crystal; symmetry; system; theory; result
ScAuIn; F-43m; elements: metals; r2SCAN; energy cost of the most favourable interchange of two atoms of different species 1.36 eV
tetragonal Ba2InO4 (barium indium oxide); I4/mmm, tetragonal; -; r²SCAN+rVV10; "maximum on-site magnetic moment 0.27 μB; magnetisation μ_0M 0.10 T; absolute value of the spin polarization at E_F 100 %; lowest energy among non-FM spin configurations, referenced to FM 5 meV per magnetic atom"
Zr3TaSi2; Fmm2; -; r2SCAN; "theoretical density 7.70 g/cm3; energy relative to competing phases 44 meV/atom; cohesive energy 6.49 eV atom⁻¹; DOS(E_F) 0.41 per eV per atom"
monoclinic Ca16AuSi7O32; Cm, monoclinic; -; HSEsol; heat of formation -3.02 eV atom⁻¹